{"compound": "α-cristobalite SiO₂(101) slab bearing 4.9 single silanols (≡Si-OH) per square nanometer of surface", "system": "band of the C-H stretch of CH bonded to two C and Hf (5 modes per cell) at the reacting site before the step O-Hf(C5H5)(NMe2)2* → O-HfH(C5H5)(NMe2)* + MeN=CH2 (earlier: HfCp(NMe2)3 binds at O-H and loses NMe2 as HNMe2), 1.6 nm² surface cell", "method": "rev-vdW-DF2", "remark": "such values missed their lab check in r2SCAN+rVV10", "intensity-weighted band centre (harmonic) [1/cm]": 3145}
{"compound": "hydroxyl-covered wurtzite-type ZnO(0001) with 5.6 bridged OH groups per nm²", "system": "band of the bend of OH bonded to three Zn (the higher in wavenumber of 2 such; 4 modes per cell) at the reacting site before the step O-H* + MoO2Cl2 → O-MoO2Cl* + HCl, 1.1 nm² surface cell", "method": "rev-vdW-DF2", "remark": "such values missed their lab check in r2SCAN+rVV10; the slab has an unscreened polarization field", "intensity-weighted band centre (harmonic) [1/cm]": 582}